DFT results

| crystal | space group | case | functional | remark | work function [eV] |
|---|---|---|---|---|---|
| TiAl | C2/m | (010) surface, 10.2 Å film | r²SCAN | - | 3.4 |
| CoNiGeSi | Pmc21 | (010) surface, 11.6 Å film | revPBE | - | 3.9 |
| Nb$_{2}$Mn | - | (0001) film, approx. thickness: 11 Å, orientation: {111} (parent cubic basis), substitution: Ta for outermost Nb | GGA-PBEsol | - | 3.6 |
| LiYGa4 | P-6m2 | (11-20) surface, 6.5 Å film | r²SCAN | - | 4.3 |
| ordered FeSe$_{0.5}$Te$_{0.5}$ | P4/nmm, #129 | sheet, 3 monolayers | PBE+D3(BJ) | doubtful | 4.2 |
| (110)-oriented rock-salt lead(II) selenide surface | Fm$\bar{3}$m, #225 | t$_{film}$ = 6.6 Å | WC | - | 4.3 |
| (001)-oriented AuCuSn$_{2}$ surface | Pnnm, #58 | t$_{film}$ = 4.4 Å | GGA-PBE | - | 4.3 |
| (100)-oriented TaAsP surface | C2/m, #12 | t$_{film}$ = 12.0 Å | r²SCAN | - | 4.8 |